DFT results

Formula, Space group, experiment, Theory, Remark, Result
BeHgZn2S4, I-42m, -, r²SCAN, -, ε(0) 10.7
YKSe2, P-3m1, -, GGA-PBEsol, -, formation energy -1.74 eV atom⁻¹
Rh2FeTa, P4/mmm, -, DFT-LDA, -, magnetic moment per atom 0.33 μB per atom
AlGa2InSbAs3, Amm2, -, r²SCAN, -, average distance between As and its 4 nearest neighbours 2.532 Å
ZnCd3TeS3, Pmm2, -, r²SCAN, -, formation energy -0.76 eV atom⁻¹
LaAgMgCa, Imm2, -, HSE, -, volume 29.1 Å^3/atom
Ta2Ge, I4/mcm, Ta2Ge (phase not stated): resistivity = 330 μΩ cm (298 K), r²SCAN, -, "ρ_ab (phonon-limited, 300 K) 70.12 micro-ohm cm; phonon contribution to the c-axis resistivity at 300 K 40.55 micro-ohm cm; dimensionless electron–phonon coupling λ_el-ph 0.671; electron MFP at 300 K 3.066 nm"
AlSc2La2N5, R3m, -, r²SCAN+rVV10, doubtful: it includes the strain energy of another functional's geometry, formation energy -1.59 eV atom⁻¹